{"compound": "a-InGaZnO4 (low density, 5.24 g/cc)", "system": "O atom (of a hydroxyl; neighbours In at 2.14 Å (which has 6 O), In at 2.17 Å (5 O); H at 0.967 Å; 0.97 Å from the defect) at interstitial H (charge +1; as a hydroxyl; nearest metals In at 2.6 Å, In at 2.7 Å, Ga at 3.0 Å, Ga at 3.1 Å and Zn at 3.1 Å), broadening = 1 eV, energy calibrated to expt. ZnO peak", "method": "r²SCAN with a full core hole", "remark": "not checked against measurements; a learned potential made the glass", "peak cross-section of the O K-edge absorption (1st of 3 peaks) [Mb]": 1.30, "peak cross-section of the O K-edge absorption (2nd of 3 peaks) [Mb]": 0.89, "peak cross-section of the O K-edge absorption (3rd of 3 peaks) [Mb]": 0.40}